Calculated properties

(101) surface of α-cristobalite SiO2 with a single-silanol density of 4.9 nm⁻², N atom (in C8H14HfNO; bonded to 2 C and Hf) of the adsorbed product of the step O-Hf(C5H5)(NMe2)2* + MeOH → O-Hf(C5H5)(NMe2)(OMe)* + HNMe2 (earlier: HfCp(NMe2)3 binds at O-H and loses NMe2 as HNMe2), surface coverage 0.61 nm⁻² by r²SCAN ΔSCF on r²SCAN+rVV10 geometries (remark: not checked against measurements; the product may have lower forms) → XPS N 1s chemical shift referenced to N bonded to 2 C and one Hf in gaseous tris(dimethylamido)cyclopentadienylhafnium 0.21 eV, ΔBE_initial(N 1s) vs. N bonded to 2 C and Hf in HfCp(NMe2)3(g) 0.69 eV, electronic relaxation component of the N 1s core-electron binding energy (CEBE) shift from N coordinated by 2 C and one Hf in gas-phase (C5H5)Hf[N(CH3)2]3 -0.48 eV
cubic Al (space group Fm-3m), freestanding NW (wire axis ∥ [111], D = 1.58 nm), 85 atoms in one repeat length by PBEsol on rescaled r²SCAN geometries (remark: this method missed its lab check on elements' work functions) → work function 4.02 eV
one Cl atom on free-standing graphene with a six-atom hole (one ring) whose 6 rim atoms each carry one H, at the saddle point for passage through the sheet by rev-vdW-DF2 on r²SCAN+rVV10 geometries (remark: the spin state depends on the k-mesh) → total m_spin 0.00 μB
beta-Si3N4, Hf-on-Si substitution, neutral charge state by DFT-r2SCAN → Hf–N distance to the 3 nearest N neighbors 1.98 Å, Hf–N bond-stretching stiffness for each of the 3 N atoms closest to Hf 20.0 eV/Å², d(Hf–N) for the 4th nearest N atom 1.99 Å, spring constant along the line from hafnium to the 4th closest nitrogen atom 18.2 eV/Å²
tetragonal (P42/nmc) ZrO2 with Co on 3.12% of the cation sites and compensating vacancies on 1.56% of the O sites, stress-free, one quasi-random Zr31CoO63 cell by DFT (LDA) (remark: not checked against measurements) → min(apc, bpc, cpc) 5.030 Å, second-longest pseudocubic lattice parameter 5.030 Å, longest cell edge in the pseudocubic setting 5.098 Å
zinc blende Ga0.75Sc0.25N doped with 8.33% Lu on the cation sites, relaxed lattice parameters and positions (zero stress), one Ga32Sc12Lu4N48 SQS, no configurational averaging by DFT-PBEsol (remark: not checked against measurements) → unit-cell dimension a 4.634 Å
hydroxylated rutile-SnO2(110) carrying 4.7 terminal OH nm⁻² and 4.7 bridging OH nm⁻², reaction (O)2Sn(NMe2)2* + H2O → (O)2Sn(NMe2)(OH)* + HNMe2 (co-reactant's ligand exchange; following O-H* + Sn(NMe2)4 → O-Sn(NMe2)3* + HNMe2 and then O-H* + O-Sn(NMe2)3* → (O)2Sn(NMe2)2* + HNMe2; the grafted Sn is bonded to two O of the surface), lateral cell area of 1.29 nm² by r²SCAN+rVV10 (remark: not checked against measurements; sensitive to the slab's thickness; the starting fragment isn't quite the equation's) → adsorption energy before reaction (negative if bound) -0.88 eV, energy of the separated products relative to the separated reactants -0.15 eV, ΔE_rxn from the separated reactants to the separated products, at the most favourable site found -0.22 eV, pre-desorption reaction energy, from separated reactants to adsorbed products -1.19 eV, energy of desorption of the gaseous product 1.04 eV
pseudomorphic Os on clean Ti-terminated TiN(111) by rev-vdW-DF2 (remark: the same calculation in r2SCAN+rVV10 missed its lab check on wetting; the slab's magnetism may be an artefact) → ΔE per atom for adding monolayer 1 from unstrained bulk metal (< 0 for wetting) 0.15 eV, ΔEf (ML 2) per atom vs. unstrained bulk metal 0.84 eV, ΔEf (ML 3) per atom vs. unstrained bulk metal 0.32 eV, Δγ for the first monolayer, bulk-metal reference 0.30 J/m², energy released per atom on forming the first monolayer from free gas-phase atoms (positive if exothermic) 8.57 eV
In-doped rutile TiO2 with 2 In replacing Ti and 1 O vacancy per 8 formula units, most stable configuration found, fully relaxed cell, orthorhombic Imm2, parent rutile axes with a ≤ b by PBEsol on r²SCAN+rVV10 geometries (remark: this method missed its lab check) → high-frequency dielectric constant along a 5.66, ε^∞_bb 5.66, high-frequency dielectric constant along c 6.30
disordered RuO2/Ru(0001) with 3.8 OH nm⁻², a stand-in for ruthenium's native oxide, reaction Ru(EtCp)2 → C14H17Ru* + H* (by C-H scission; Ru(EtCp)2 = bis(ethylcyclopentadienyl)ruthenium) at a full inhibitor layer of (dimethylamino)trimethylsilane (bound by SiMe3(NMe2) + H* → SiC3H9* + C2H7N; 2.5 per nm²), 1.57 nm² supercell, gas pressure 10 Pa by transition-state theory on r²SCAN+rVV10 (remark: not checked against measurements; a product has no bond to the surface, and might desorb; from a constrained structure, not a true saddle; one patch of a glass that a learned potential made; the product can fall back, so it assumes a further step that takes 1 s; with estimated vibrations) → log10 of the net rate per site in s⁻¹ at 150 °C, ignoring competing reactions -30.9, log10 of the net rate per site in s⁻¹ at 250 °C, ignoring competing reactions -27.9, log10 of the net rate per site in s⁻¹ at 350 °C, ignoring competing reactions -25.9
Ti(CH3)Br3(a) → TiBr3(a) + CH3(a) at the Al-terminated Al3Ti(110) surface by optB88-vdW//rev-vdW-DF2 (remark: the same calculation in rev-vdW-DF2 missed its lab check; a stray imaginary mode, so a lower structure may lie near; no saddle was found on the path) → ΔE_max of the proposed path vs. adsorbed reactant 0.53 eV
isolated Kr⁰–Ba⁰ atom pair, lowest-energy electronic solution found, vs. two non-interacting atoms by scalar-relativistic MP2 (remark: not checked against measurements) → E_int at R = 0.4 Å 5408.8 eV, E_int at R = 0.45 Å 3848.2 eV, E_int at R = 0.5 Å 2844.4 eV, E_int at R = 0.6 Å 1660.0 eV, E_int at R = 0.7 Å 993.6 eV, E_int at R = 0.8 Å 607.1 eV